Computed values

Calculations on Mn$_{3}$CoNi$_{2}$ (P4/mmm, #123) with DFT-r2SCAN yield a misfit strain ε on the MgAl$_{2}$O$_{4}$(001) substrate (optimal simple match with symmetry preserved) of 1.2 %.